## gas-phase dissociative ionization e⁻ + Zr(SiMe3)Cl3 → ZrCl3⁺ + SiMe3 + 2 e⁻
r2SCAN-D4//ωB97X-D3(BJ) results
remark: not checked against measurements
thermochemical threshold energy at 0 K: 10.03 eV

## SiFBr⁻ formation by electron attachment to gas-phase SiF<sub>2</sub>Br with loss of a neutral fluorine atom
B2GP-PLYP-D3(BJ)//ωB97X-D3(BJ) results
remark: not checked against measurements
thermochemical threshold energy at 0 K: 3.70 eV

## gas-phase dissociative electron attachment e⁻ + HfCp2Cl2 → HfCp2Cl + Cl⁻
PBE0-D3(BJ)//ωB97X-D3(BJ) results
remark: not checked against measurements
thermochemical threshold energy at 0 K: 1.05 eV

## gas-phase dissociative electron attachment e⁻ + SeMe(SH) → SeMe + SH⁻
r2SCAN-D4//ωB97X-D3(BJ) results
remark: not checked against measurements
thermochemical threshold energy at 0 K: 0.17 eV

## the gas-phase dissociative ionization e⁻ + Htriaz → CH3CHNNNHCH(CH3)2 + CH3⁺ + 2 e⁻, parent molecule: 1,3-diisopropyltriazene
PBE0-D3(BJ)//ωB97X-D3(BJ) results
thermochemical threshold energy at 0 K: 12.82 eV

## gas-phase dissociative electron attachment e⁻ + Mo(NtBu)2F2 → Mo(NtBu)F2 + NtBu⁻
B2GP-PLYP-D3(BJ)//ωB97X-D3(BJ) results
remark: not checked against measurements; the double hybrid and the other functionals disagree
thermochemical threshold energy at 0 K: 4.94 eV

## the gas-phase dissociative ionization e⁻ + Ir(MeCp)(CO)2 → Ir(CO)2⁺ + MeCp + 2 e⁻
r2SCAN-D4//ωB97X-D3(BJ) results
remark: not checked against measurements; a ground state's spin is unsure
thermochemical threshold energy at 0 K: 12.55 eV

## gas-phase dissociative electron attachment e⁻ + Si(OH)(OtBu)3 → Si(OtBu)3⁻ + OH
B2GP-PLYP-D3(BJ)//ωB97X-D3(BJ) results
remark: not checked against measurements
thermochemical threshold energy at 0 K: 4.68 eV

## SF<sub>4</sub>CF<sub>3</sub> + F⁺ + 2e⁻ channel in the electron ionization of gas-phase CF<sub>3</sub>SF<sub>5</sub>, parent molecule: trifluoromethylsulfur pentafluoride
r2SCAN-D4//ωB97X-D3(BJ) results
remark: not checked against measurements
thermochemical threshold energy at 0 K: 21.70 eV

## dissociative electron ionisation of an isolated SO<sub>2</sub>Br<sub>2</sub> molecule into SOBr<sub>2</sub>⁺, atomic oxygen and 2 outgoing electrons
B2GP-PLYP-D3(BJ)//ωB97X-D3(BJ) results
remark: not checked against measurements
thermochemical threshold energy at 0 K: 14.13 eV

## dissociative attachment process e + WF<sub>2</sub>Cl → F⁻ + WFCl in the gas phase
PBE0-D3(BJ)//ωB97X-D3(BJ) results
remark: not checked against measurements; a ground state's spin is unsure
thermochemical threshold energy at 0 K: 2.45 eV

## gas-phase ion-pair formation e⁻ + SiCl2(NMe2) → SiCl(NMe2)⁺ + Cl⁻ + e⁻
CCSD(T)//ωB97X-D3(BJ) results
remark: not checked against measurements
thermochemical threshold energy at 0 K: 7.68 eV

## gas-phase dissociative electron attachment e⁻ + CH2Ph → Ph⁻ + CH2, parent molecule: benzyl radical
ωB97M-V//ωB97X-D3(BJ) results
remark: not checked against measurements
thermochemical threshold energy at 0 K: 4.18 eV

## dissociative electron attachment to gas-phase CrBr yielding Br⁻ and Cr
B2GP-PLYP-D3(BJ)//ωB97X-D3(BJ) results
remark: not checked against measurements
thermochemical threshold energy at 0 K: 0.09 eV

## gas-phase dissociative ionization e⁻ + Ir(C5Me5)(C2H4) → Ir(C5Me5) + C2H4⁺ + 2 e⁻
B2GP-PLYP-D3(BJ)//ωB97X-D3(BJ) results
remark: not checked against measurements; a ground state's spin is unsure
thermochemical threshold energy at 0 K: 13.47 eV

## the gas-phase dissociative ionization e⁻ + SnCl4(PH3) → SnCl3(PH3) + Cl⁺ + 2 e⁻
r2SCAN-D4//ωB97X-D3(BJ) results
remark: not checked against measurements
thermochemical threshold energy at 0 K: 16.39 eV